DFT results

HfW₃Mo₂N₆ in P-3m1, 16 GPa
functional: DFT (PBEsol)
unit-cell edge length a: 2.813 Å
cell length c: 17.05 Å
mass density: 14.30 g/cm^3
nearest-neighbor distance averaged over all atoms: 2.147 Å
shortest Mo nearest-neighbour distance: 2.144 Å
largest Mo–ligand distance in the first coordination shell: 2.148 Å

B2 BeNi
functional: CHGNet 0.3.0 (machine-learned potential)
remark: without LO-TO splitting
ω_max(Γ): 262 cm^-1